Formula  Symmetry  Case  Theory  Remark  Result
a-In-Zn-O (cation ratio In:Zn = 1:1)  -  In atom (bonded to 6 O; 2.95 Å from the defect) at interstitial H (charge +1; as a hydroxyl; nearest metals Zn at 2.5 Å, Zn at 2.5 Å, In at 2.7 Å, In at 3.0 Å and In at 3.0 Å)  r²SCAN  such values missed their lab check, which had only other elements; a learned potential made the glass  C_Q (e²qQ/h) of ¹¹⁵In -176 MHz; quadrupolar asymmetry parameter ηQ 0.55
InSb (F-43m) with Te on 6.25% of the Sb sites (9.0×10²⁰ cm⁻³)  -  periodic array of neutral dopants, at the undoped r2SCAN+rVV10 lattice, no spin-orbit coupling  TASK on r2SCAN geometries  not checked against measurements  Fermi level position above the conduction band edge of the undoped host in the rigid-band approximation (RBA) at the same electron count 1.122 eV; density of states at the Fermi energy for a rigid-band model of the pristine host with equal electron density 4.5e+21 per eV per cm³
Si(OH)₃-NHSi(NH₂)₃ + H₃O⁺ acid hydrolysis reaction in water (Si–N cleavage, silicon nitride cluster model)  -  3 additional explicit water molecules, 1 M etchant, associative mechanism  LC-ωPBE-D3(BJ)/SMD//B3LYP-D4  this method missed its lab check; the change with temperature is unreliable; ωB97M-V's Si-N barriers are far below those from measured etch rates  per-bond log10 TST rate (rate in s⁻¹) for 1 M etchant at T = 80 °C 4.8; per-bond log10 TST rate (rate in s⁻¹) for 1 M etchant at T = 160 °C 5.7
gas-phase oxidative addition Ir(EtCp)(CO) + SiH2Cl2 → Ir(SiH2Cl)(EtCp)Cl(CO)  -  -  collision theory for hard spheres 5 Å across  not checked against measurements; no saddle was found, and the real rate may be far lower; needs a change of spin, so may be far slower; another path, which needs no crossing of spins, may set the rate; may be far slower at low pressure  log₁₀ k∞ at 100 °C (upper limit, singlet PES, k∞ in cm³ molec⁻¹ s⁻¹) -9.6; log₁₀ k∞ at 200 °C (upper limit, singlet PES, k∞ in cm³ molec⁻¹ s⁻¹) -9.5; log₁₀ k∞ at 300 °C (upper limit, singlet PES, k∞ in cm³ molec⁻¹ s⁻¹) -9.5; log₁₀ k∞ at 400 °C (upper limit, singlet PES, k∞ in cm³ molec⁻¹ s⁻¹) -9.5
polar Pca2₁ phase of Hf₀.₅Zr₀.₅O₂ with 12.5 cat.% Ti  -  film constrained in plane to the (001) net of the polar phase, biaxially strained by +2%, own lowest-energy orientation, alloy modeled by one Hf₁₄Zr₁₄Ti₄O₆₄ SQS  HSE06 on r2SCAN+rVV10 geometries  not checked against measurements  highest occupied electronic level measured from that of the polar Pca2_1 film, with energies lined up at the anions 0.00 eV; conduction band edge relative to that of the polar Pca21 film, with levels aligned at the anions 0.02 eV
F-covered monoclinic ZrO₂(1̄11), 18.0 F atoms/nm²  -  ligand transfer F* + In(CH3)3 → CH3* + InF(CH3)2, which hands CH3 to a top Zr atom (originally bonded to 5 F and 3 O), lateral cell area of 1.33 nm²  RPBE//r2SCAN+rVV10  r2SCAN+rVV10 missed its lab check on barriers; a lower path may exist; the starting site has a lower form; the surface is metastable, as it has a lower form  ΔE‡ relative to the adsorbed state 0.68 eV; transition state energy with respect to the separated reactants 0.99 eV; reverse barrier height referenced to the adsorbed products 0.27 eV
clean Mo(110) surface  -  C atom (bonded to H and 2 C, and to 2 Mo of the surface; one of 2 alike) of intact adsorbed RuCp2, adsorbate coverage of 0.89 per nm²  r2SCAN on r2SCAN+rVV10 geometries  partly dissociated, with a bond stretched by over 18%  net Bader charge of the carbon atom in the ground state -0.37 e; q_Bader(C) with the core hole (hole charge included) -1.15 e; core-hole-induced increase in the adsorbate's Bader electron count (overestimates CT) 0.86; range (max − min) of C 1s shifts over like atoms in the initial-state approximation 0.26 eV
Mo atom adsorbed on Mo/Si-terminated MoSi₂(110) (C11b phase)  -  ideal, unreconstructed surface  r2SCAN + transition-state theory with r2SCAN vibrations  this method missed its lab check on pure metals' adatoms; its lowest form is Mo on Si's site plus Si adatom; uses lower magnetic states in which it wasn't relaxed; this ideal face wouldn't be stable in equilibrium  log10 of the defect diffusion coefficient in cm²/s at 300 °C perpendicular to [1̄10] -17.7
CuAu-type InGaAs₂  -  Te(As)-V(Ga) pair, alternating In and Ga (001) planes (real alloy largely random), charge state -2  r²SCAN  such values missed their lab check; one k-point can split like atoms by about 0.3 eV  initial-state As 3d BE shift vs. the perfect crystal (avg. of 2 atoms, 2.8 Å from defect center) -0.98 eV; defect-induced change in the 3d binding energy of one arsenic atom 2.9 Å from the center of the defect (initial-state model, relative to the perfect crystal) -0.94 eV; initial-state As 3d BE shift vs. the perfect crystal (avg. of 2 atoms, 4.3 Å from defect center) -0.35 eV
C  Fd-3m  Mg on C's site next to a vacancy of C, charge +1, spin 3/2, about C2h symmetry, nucleus: C with 4 C at 1.54 to 1.56 Å, 4.46 Å from the atom with the most spin, mean of 8 alike  DD-PBE0 on HSE06 geometries  a state with opposed spins is lower; the ground state is unsure  ¹³C Fermi contact term a 5.22 MHz; dipolar ¹³C hyperfine coupling constant T (A∥ = a_iso + 2T) 0.91 MHz; Voronoi spin population of the atom 0.019 electrons
the gas-phase protolysis Ti(CH3O)2F2 + CH3OH → Ti(CH3O)3F + HF  -  -  transition-state theory with Eckart tunneling on PW6B95-D3(BJ)//ωB97X-D3(BJ)  the same calculation in ωB97M-V missed its lab check on rates  log10 of the bimolecular rate constant in cm³/(molecule·s) at 100 °C (high-pressure limit) -18.6; log10 of the bimolecular rate constant in cm³/(molecule·s) at 200 °C (high-pressure limit) -17.8; log10 of the bimolecular rate constant in cm³/(molecule·s) at 300 °C (high-pressure limit) -17.3; log10 of the bimolecular rate constant in cm³/(molecule·s) at 400 °C (high-pressure limit) -16.9
clean Co(0001) surface  -  surface Co atom (bonded to 9 Co, and to C of the adsorbate; 0.1 Å above the adsorbate-free surface's top heavy atom; one of 2 alike) beside the adsorbed product of the step Co(C5H5)(CO)* → Co(C5H5)* + CO* (earlier: CoCp(CO)2 dissociates at its bond to CO), adsorbate coverage of 1.19 per nm²  RPBE ΔSCF on r2SCAN+rVV10 geometries  its lab check passed, but had no case like this; the product may have lower forms; about the mean of a spin-split line  XPS chemical shift of Co 2p3/2 from the substrate component 0.37 eV
bare AlN(10-10)  -  C atom (in C12H10Co2O6; bonded to H, 2 C and 2 Co) of reacted dicobalt hexacarbonyl tert-butylacetylene (rearranged), coverage 0.59 per nm²  r2SCAN on r2SCAN+rVV10 geometries  other products may be lower; less sure, as electrons probably drifted into a level that the hole pulls down  q_Bader(C) with the core hole (hole charge included) -1.18 e; core-hole-induced increase in the adsorbate's Bader electron count (overestimates CT) 0.30
gaseous dmp  -  name: 3-dimethylaminopropyl radical  G0W0@ωB97X-D3(BJ)//ωB97X-D3(BJ)  not checked against measurements  electron binding energy of occupied level 1, numbered downward from the highest with degenerate levels taken together 8.3 eV; electron binding energy of occupied level 2, numbered downward from the highest with degenerate levels taken together 8.6 eV; electron binding energy of occupied level 3, numbered downward from the highest with degenerate levels taken together 12.1 eV; electron binding energy of occupied level 4, numbered downward from the highest with degenerate levels taken together 12.4 eV; electron binding energy of occupied level 5, numbered downward from the highest with degenerate levels taken together 12.9 eV; electron binding energy of occupied level 6, numbered downward from the highest with degenerate levels taken together 13.2 eV
layered hexagonal (held flat) Al0.75Sc0.25N with Si on 6.25% of the cation sites and compensating vacancies on 2.08% of the cation sites  -  clamped to the wurtzite phase's (0001) plane at +3% biaxial strain, one quasi-random Al32Sc12Si3N48 cell  r²SCAN  not checked against measurements  lattice parameter a 3.312 Å; c lattice parameter 4.358 Å
non-crystalline In–Ga–Zn oxide with [In]:[Ga]:[Zn] = 2:3:1  -  O atom (of those within 4 Å) whose 1s level changes most at an O vacancy holding one H (charge +1)  r2SCAN ΔSCF  not checked against measurements; a learned potential made the glass; without the cell's charged background, about 0.2 eV higher per unit of positive charge; some sites include a lasting rearrangement of the glass  O 1s core-level binding energy shift relative to the O average in the defect-free film, averaged over the 5 sites bonded to 1 In and 2 Ga 0.35 eV; mean O 1s core-level binding-energy shift over the 4 sites bonded to 1 In, 1 Ga and 1 Zn (relative to the O mean in the defect-free film) -0.17 eV